Task: estimate the vdW-DF-cx result for the MgLa₂Zn (110) surface in P4/mmm, #123 (5.3 Å thick).
Answer: work function φ 2.2 eV

Task: estimate the DFT-PBEsol result for the Ca₆PdBi₂ (101̄0) surface in P6̄2m, #189 (14.5 Å thick).
Answer: work function φ 2.9 eV

Q: What does DFT-PBEsol give for the (11-20) surface of VGaO2 in R-3m (5.5 Å film)?
A: The work function φ is 4.3 eV.

Q: What does DFT-PBEsol give for the Pd₂InGa (110) surface in P4/mmm, #123 (8.7 Å thick)?
A: The work function φ is 4.6 eV.

Q: What does r2SCAN+rVV10 give for the IrCo (112̄0) surface in P6̄m2, #187 (4.0 Å thick) (remark: doubtful: the cell isn't fully relaxed)?
A: The work function φ is 4.9 eV.

Task: estimate the rev-vdW-DF2 result for the (001) surface of PtPd4Cu4 in I4/mmm (7.4 Å film).
Answer: work function φ 5.2 eV

Q: What does mTASK give for a two-dimensional crystal of Sn₂Se₃ in R3̄m, #166 (3-layer stack)?
A: The work function φ is 4.8 eV.

Q: What does rVV10 give for a two-dimensional crystal of V₃Te₂ in I4/mmm, #139 (1-layer slab)?
A: The work function φ is 4.0 eV.

Task: estimate the mBEEF result for the HfNb₂N (100) surface in P4/nmm, #129 (9.7 Å thick).
Answer: work function φ 3.5 eV

Task: estimate the DFT (LDA) result for the (010) surface of CoNiAs in Pnma (5.2 Å film).
Answer: work function φ 4.7 eV

Q: What does MS0 give for the PuCl₃ (0001) surface in P6₃/m, #176 (8.3 Å thick) (remark: doubtful)?
A: The work function φ is 5.3 eV.

Task: estimate the DFT-PBEsol result for the neutral antimony vacancy in a sheet of MnSbTe (36 atoms/cell) (remark: doubtful).
Answer: work function φ 4.4 eV

Task: estimate the vdW-DF-cx result for the InGa₂N₂As (010) surface in Imm2, #44 (7.3 Å thick) (remark: doubtful).
Answer: work function φ 3.8 eV

Task: estimate the DFT-r2SCAN result for the (11-20) surface of Sc2NS in P63/mmc (6.6 Å film).
Answer: work function φ 2.8 eV

Task: estimate the BLYP result for the CaTi₂Ir₂ (100) surface in I4/mmm, #139 (8.4 Å thick).
Answer: work function φ 2.5 eV

Task: estimate the DFT-PBEsol result for the (010) surface of InAuZrTe3 in P21/m (6.1 Å film).
Answer: work function φ 4.7 eV